Calculated properties

PBEsol predicts that Si3GeSn2 (space group Imm2, no. 44) (+1.5% (001) biaxial strain) has an energy relative to the unstrained cell of 3.738 meV/atom and a mean in-plane stress, positive in tension of 1.614 GPa.